Simulation summary

According to HSE06, the Sc-Rh-Ag compound Sc3Rh2Ag (P4/mmm, tetragonal) has a DOS within ~0.4 eV of E_F of 0.443 states/eV per atom.

At the HSE06 level, the Co-Au-Cu-Sn compound CoAuCu4Sn6 (C2/m, monoclinic) shows a DOS within ~0.4 eV of E_F of 0.297 states/eV per atom.

According to PBEsol, a neutral Al vacancy (8-fold site) in Ru2CoAl3 (P4/mmm) (24-atom cell) has a DOS within ~0.4 eV of E_F of 0.859 states/eV per atom.

At the HSE06 level, yttrium indium sulfide (Y3InS) (Cmcm, orthorhombic) shows a DOS within ~0.4 eV of E_F of 0.587 states/eV per atom.